interstitial-type O defect near the boundary of non-crystalline HfO$_{2}$ on non-crystalline In$_{2}$O$_{3}$, 3.4 Å from interface 2 in a-HfO$_{2}$, coordinated by 3 Hf and 1 O in the 0 charge state and by 3 Hf in the -2 charge state
functional: HISS
remark: one site in one model; shallow levels aren't counted; its depth differs with its charge
stable charge with the Fermi level at the VBM of amorphous In2O3: 0.00 e
stable charge with the Fermi level at the CBM of amorphous In2O3: -2 e